Simulation summary

Hg3HfS2Cl6 (space group P21/c), Te substituting for Cl (site 2 of 3), 1 in 24 by DD-RSH-CAM -> calculated HOMO-LUMO gap 2.293 eV, net spin magnetization integrated over the cell 1 μB, maximum site-projected spin moment 0.569 μB
MgBi2O6 (space group P42/mnm), P substituting for Bi, 1 in 8 by HSE06 hybrid DFT -> calculated HOMO-LUMO gap 0.848 eV
In6GaAlN8 (space group Cm), neutral In vacancy (site 6 of 6), 32-atom cell by vdW-DF2 -> calculated HOMO-LUMO gap 0.043 eV
TiNbF6 (space group Fm-3m), neutral titanium self-interstitial (Ti_i), 32-atom supercell by r2SCAN meta-GGA -> calculated HOMO-LUMO gap 0.000 eV
MgV2ZrO6 (space group R3), Ti substituting for V (site 1 of 2), 1 in 8 by GGA-PBEsol -> calculated HOMO-LUMO gap 0.000 eV
Ge2Si (space group Cm), neutral germanium vacancy defect (Vac_Ge) (site 1 of 8), 72-atom supercell by r²SCAN+rVV10 (remark: doubtful: a label or description may not fit the structure that was computed) -> calculated HOMO-LUMO gap 0.000 eV
SrBi2O4 (space group C2/m), magnesium substitutional on bismuth (Mg_Bi) (site 2 of 2), on 1 of 8 sublattice sites by HSE06+D3(BJ) -> calculated HOMO-LUMO gap 2.118 eV, net spin magnetization integrated over the cell 1 μB, maximum site-projected spin moment 0.719 μB
GeSi8C (space group Cm), tin substitutional on silicon (Sn_Si) (site 5 of 8), doped with 6.25% tin by MS0 -> calculated HOMO-LUMO gap 0.072 eV